First-principles data

crystal; symmetry; functional; result
Al5 Cu1; P2/m; LDA; computed band-gap energy 0.0 eV
Ag2 Co3 Ni3; P3m1; EAM (force field); "GH 43.81 GPa; Young's modulus E in the Hill approximation 118.3 GPa; stiffness matrix element C11 194.3 GPa; stiffness matrix element C12 112.8 GPa; stiffness matrix element C13 85.87 GPa; stiffness matrix element C33 227.7 GPa"